[HSE06] Pt₂AgAu (space group No. 10), (001)-plane biaxial strain: -1%: D(E) averaged from about 0.2 eV below to about 0.2 eV above EF = 0.333 states/eV per atom, average vF = 8.999 10⁵ m/s, elastic strain energy = 3.673 meV/atom, mean in-plane stress (negative in compression) = -3.944 GPa
[HSE06] Ta₂Ga (space group No. 194) (remark: without LO-TO splitting): ω_max(Γ) = 238 cm⁻¹
[PBEsol] Nb₄Ir (space group No. 87): lowest Γ-point phonon frequency excluding acoustic modes (imaginary reported as negative) = 118.0 cm⁻¹
[TM] Ba3MgC4N8 (space group R-3m): electron band mass = 0.60 m0
[LDA] TiSn₂S₆ (space group No. 12) (remark: doubtful: it includes the strain energy of another functional's geometry): formation enthalpy = -0.76 eV/atom
[HSE06] K2MgSnS4 (space group I-42m), on the lattice of K2MgGeS4: calculated band gap Eg = 3.80 eV
[SCAN0] CuGa₃As₂Se₂ (space group No. 115), P = 3 GPa: calculated min. direct gap = 2.076 eV
[optB86b-vdW] Fr₂PdH₆ (space group No. 225), P = 3 GPa: atomic volume = 17.6 Å3/atom
[PET-OMat-S (machine-learned potential)] MgSrAu₂Zn₂ (space group No. 164) (remark: without LO-TO splitting): ω_max(Γ) = 200 cm⁻¹
[MS-B86bl] LiTiPtAl (space group No. 216): electron band mass = 0.76 m0
[HSE06] Al₃NP₂ (space group No. 156), (0001)-plane biaxial strain: -3%: a-axis lattice constant = 3.497 Å, c lattice constant = 9.088 Å, ρ = 2.707 g/cm^3, avg. NN distance rNN = 2.104 Å, min. Al–1NN distance = 1.890 Å, largest Al–ligand distance in the first coordination shell = 2.338 Å
[MACE-MPA-0 (machine-learned potential)] La₃Y₂LuSb₃As₃ (space group No. 8): GH = 36.94 GPa, polycrystalline Young's modulus (Hill) = 92.08 GPa, Hill-averaged Poisson ratio = 0.246, polycrystalline longitudinal elastic wave velocity vl = 4.149 km/s, shear sound speed (polycrystalline) = 2.407 km/s, ΘD (elastic) = 257.3 K
[GAM] La₄Pb₃GeO₄ (space group No. 107): atomic volume = 25.0 Å3/atom
[BLYP] ZrNi₂Si₂ (space group No. 139), +1.5% strain applied along the [001] axis: D(E) averaged from about 0.2 eV below to about 0.2 eV above EF = 0.626 states/eV per atom, elastic strain energy = 1.479 meV/atom, uniaxial stress (tension positive) = 2.295 GPa
[PBEsol] CoNi₃Si₈ (space group No. 221): D(E) averaged from about 0.4 eV below to about 0.4 eV above EF = 0.171 states/eV per atom
[PBEsol] ordered Mg₂Sn₀.₅Si₀.₅O₄ (space group No. 156): atomic volume = 11.3 Å3/atom
[LDA] In3Al2PAs4 (space group R3m): atomic volume = 24.7 Å3/atom
[MACE-MPA-0 (machine-learned potential)] Rh₃CuTi₄ (space group No. 123): lowest Γ-point phonon frequency excluding acoustic modes (imaginary reported as negative) = 66.39 cm⁻¹
[r²SCAN+SOC] InGaNBi (space group P3m1) (remark: doubtful): average vF = 7.696 10⁵ m/s
[PET-OMat-S (machine-learned potential)] Ti₂MoPd (space group No. 225): atomic volume = 15.6 Å3/atom
[SevenNet-l3i5 (machine-learned potential)] Ba₂HfO₄ (space group No. 55): GH = 40.22 GPa, polycrystalline Young's modulus (Hill) = 106.1 GPa, Hill-averaged Poisson ratio = 0.320, polycrystalline longitudinal elastic wave velocity vl = 4.620 km/s, shear sound speed (polycrystalline) = 2.379 km/s, ΘD (elastic) = 306.9 K
[r²SCAN+D3(BJ)] Sr₂Al₃Ge (space group No. 25): D(E) averaged from about 0.2 eV below to about 0.2 eV above EF = 0.317 states/eV per atom
[r2SCAN] TiFe₂Co₂Au (space group No. 44), (001)-plane biaxial strain: +2% (remark: doubtful; without LO-TO splitting): ω_max(Γ) = 320 cm⁻¹
[HSE06+D3] InAlTe₃ (space group No. 11), +3.6% shear, axes [010] and [001] (remark: without LO-TO splitting): ω_max(Γ) = 401 cm⁻¹
[HSE06] Mn₃Co₄Ge (space group No. 139) (remark: doubtful): formation enthalpy = -0.15 eV/atom
[r²SCAN0+SOC] NaLaLiInCl₆ (space group No. 146): atomic volume = 28.2 Å3/atom
[PBEsol] ordered Cd₀.₅Mg₀.₅S₀.₂₅Se₀.₇₅ (space group No. 38) (remark: without LO-TO splitting): ω_max(Γ) = 316 cm⁻¹
[PET-OMat-S (machine-learned potential)] SnCd₂Te₃ (space group No. 40) (remark: without LO-TO splitting): ω_max(Γ) = 105 cm⁻¹
[PBEsol] Sr7CaN4 (space group R3m): atomic volume = 27.9 Å3/atom
[HSE06] ordered Cs₀.₅Rb₀.₅Cd₀.₅Zn₀.₅F₃ (space group No. 216): calculated band gap Eg = 5.67 eV
[r2SCAN] MnSi₂ (space group No. 123) (remark: doubtful: differences from other cells or methods may come from unequal k-meshes, smearings or other settings; without LO-TO splitting): ω_max(Γ) = 514 cm⁻¹
[LAK] Ta₄Zr (space group No. 2): calculated band gap Eg = 0.00 eV